DFT results

With r2SCAN+rVV10, we obtain for the band of the Si-O stretch of OH bonded to Hf and Si (one mode per cell) at the reacting site after the step Hf-O-H* + ZrCl4 → Hf-O-ZrCl3* + HCl (earlier: HfCl4 binds at O-H and loses Cl as HCl, then H2O replaces the grafted group's Cl with OH, releasing HCl (three times)) on hydroxylated α-cristobalite SiO2(101) (single silanols, 4.9 OH/nm²) (lateral cell size 1.6 nm²) (remark: not checked against measurements; the product may have lower forms; less sure, as it couples to atoms that were held) an IR intensity per cell from the dynamic dipole normal to the surface of 7.4 km/mol.